Simulation summary

## an extra Cl atom in amorphous W4N, mean over cells, without zero-point energy
RPBE on rescaled r2SCAN geometries results
remark: not checked against measurements; an unconverged hop may be higher; for H in metallic glasses such barriers are mostly above the measured ones; a learned potential made the glass
activation energy of permeation (per atom, from Cl2 gas): 4.20 eV

## amorphous phase of La2Hf2O7, reaction La-O + HCl → La-Cl + H-O of one molecule with one La-O bond, representative site with a 2.55 Å La–O bond, target La bound to 8 O, leaving O bound to 1 Hf and 3 La inclined at 101°, 111° and 115° to the bond, pristine site without the molecule
r2SCAN+rVV10 results
remark: a learned potential made the glass
Bader charge of the attacked La: 2.16 e
Bader charge of the leaving O: -1.36 e

## Si, platinum–tellurium defect pair (Pt_{Si}–Te_{Si}), net magnetization 1 μB (q = +1), 0 μB (q = 0)
HISS results
remark: the spin is unsure; such values missed their lab check
vertical emission energy if radiative (electron capture at charge +1): 0.45 eV
vertical photoionization energy (electron release from charge 0): 0.83 eV
vertical emission energy if radiative (hole capture at charge 0): 0.59 eV
vertical photoionization energy (hole release from charge +1): 0.97 eV

## second transition state in the aqueous cleavage of the Si-O bond of SiF-O at a corner of the prism Si6O9, on the edge between its two triangles, whose other corners bear H (a cluster model of SiO2) by acid hydrolysis with H3O⁺, 3 further explicit waters, etchant at 1 mol/L, associative path; at this point: Si-O forms
ωB97M-V/SMD//B3LYP-D4 results
Si-O Wiberg bond order (bond to the leaving group): 0.67
intrinsic atomic orbital charge on the central Si: 1.93 e
intrinsic atomic orbital charge on the leaving O: -1.01 e
Si-O Wiberg bond order (forming bond): 0.06

## bare (100)-oriented MgO surface, ordered monolayer of the alcohol C18H38O (R-OH → RO* + H*, R = octadecyl, H* on a surface anion), packing density 3.25 molecules/nm², 2 per supercell
rev-vdW-DF2 results
remark: this kind of calculation missed its lab check; such tilts were far too large; protons moved, so the layer isn't quite the equation's product
mean tilt of the tails from the surface normal: 56 degrees

## hexafluoroacetylacetone (enol) adsorbed on fluorinated bixbyite Y2O3(111), with 3.1 bridging F per nm², coverage 0.52 per nm², reacted: split into C5HO2F6 (on Y) and H (on O), 1 O-H bond opened
r2SCAN+rVV10 results
remark: not checked against measurements; other products may be lower
reactive adsorption energy from the gas (negative if exothermic): -3.03 eV

## orthorhombic AlNi2Lu2 (space group Immm), J ⟂ [100] within the (001) surface plane, single crystal, Fuchs-Sondheimer-type diffuse surfaces with p = 0
r2SCAN + a Boltzmann size-effect model results
remark: not checked against measurements; its bulk resistivity comes from a calculation that missed its lab check
square-wire resistivity at 295 K (5 nm wide): 116 μΩ cm
square-wire resistivity at 295 K (10 nm wide): 79.5 μΩ cm
square-wire resistivity at 295 K (20 nm wide): 61.0 μΩ cm

## 2H-WSe2, niobium–hydrogen defect pair (Nb_{W}–H_{i}), 2H polytype, at the measured lattice, charge 0, atom: Se with 2 W at 2.53 Å and 1 Nb at 2.55 Å, 2.6 Å from the defect
HSE06 ΔSCF on r2SCAN geometries results
remark: such values missed their lab check, which had only other elements
core-level Se 3d binding-energy shift (relative to the perfect crystal): -0.25 eV

## orthorhombic Pca2_1 ZrO2:Mg (3.12% of cation sites) with compensating vacancies on 1.56% and additional uncompensated vacancies on 1.56% of the O sites, 0 GPa, Zr31MgO62 quasirandom supercell, single configuration
r²SCAN results
remark: not checked against measurements
lattice constant a: 5.271 Å
lattice constant b: 5.067 Å
lattice constant c: 5.101 Å

## beta-Si3N4, oxygen–oxygen defect pair (O_{i}–O_{i}), net magnetization 1 μB (q = -1), 0 μB (q = -2)
HSE06 results
mass-weighted displacement ΔQ between the charge states (-1/-2): 3.12 amu^½ Å
largest displacement of an atom between the charge states (-1/-2): 0.47 Å

## reaction AlH(CH3)2* → AlH(CH3)* + CH3* on the Al/Ir termination of IrAl(110) precovered by Cl at 7.8 per nm², periodic surface cell of 1.02 square nanometres
RPBE//rev-vdW-DF2 results
remark: the saddle has no imaginary mode on a rigid slab; the surface itself rearranges; the layer rearranges into a higher form than its reference, and a lower one may exist; the barrier may be too low, as DFT didn't follow the whole path; it binds differently on the clean surface
energy of the transition state less that on the clean surface, both relative to the gas: 1.93 eV

## ZrO2(-111) (monoclinic, clean surface), F atom (bonded to C; F-C 1.36 Å) of intact adsorbed hexafluorobutadiene, 0.75 nm⁻² coverage
r2SCAN on r2SCAN+rVV10 geometries results
remark: at best metastable, as a reacted form is lower
Bader charge of F (ground state): -0.66 e
Bader charge of F (with the core hole, counting its charge): 0.06 e
adsorbate's gain of Bader electrons with the core hole (which overstates the charge transfer): 0.26

## a-SiO2 with 4.1 surface OH sites per nm², etch step (*O)SiF3 + HCl(g) + NH3(g) → *OH + NH3(g) + SiClF3(g) (HCl breaking the last Si-O back bond, with NH3 as the proton's relay; once the site has reacted with 2 HF), Si site, reactant r(Si-F) = 1.56, 1.57, 1.57 Å and r(Si-O) = 1.60 Å, rupture of the 1.60 Å bond, A_cell = 1.45 nm²
rev-vdW-DF2//r2SCAN+rVV10 results
remark: not checked against measurements; a proton is already shared or passed in the adsorbed state; one patch of a glass that a learned potential made; one site of one small amorphous model; the surface is metastable, as it has a lower form
co-adsorption energy of both molecules before reaction (negative if bound): -1.68 eV

## atomic H on Si-precovered Mo(321) (5.4 Si/nm²), periodic surface cell of 1.11 square nanometres
rev-vdW-DF2 results
shortest bond from adsorbate H to surface Mo: 1.94 Å

## gaseous HgI2 in the saturated vapor over solid HgI2, layered P42/nmc structure, 2 f.u. per primitive cell
rev-vdW-DF2 results
remark: this method missed its lab check on differences between like compounds; melting and decomposition are ignored; the volume may be wrong, to judge by measurements; this functional's sublimation energies depend on the pseudopotentials
mole fraction (at the temperature where the vapor pressure is 1 Torr): 1

## GaN, magnesium–tin defect pair (Mg_{Ga}–Sn_{Ga}), q = 0
r²SCAN results
remark: such values missed their lab check, which had only other elements
initial-state Ga 2p binding-energy shift from the perfect crystal (one atom 3.5 Å from the defect's centre): -0.18 eV
initial-state Ga 2p binding-energy shift from the perfect crystal (one atom 3.9 Å from the defect's centre): -0.11 eV
initial-state Ga 2p binding-energy shift from the perfect crystal (mean over 2 atoms 4.2 Å from the defect's centre): -0.20 eV
initial-state Ga 2p binding-energy shift from the perfect crystal (mean over 2 atoms 4.5 Å from the defect's centre): -0.21 eV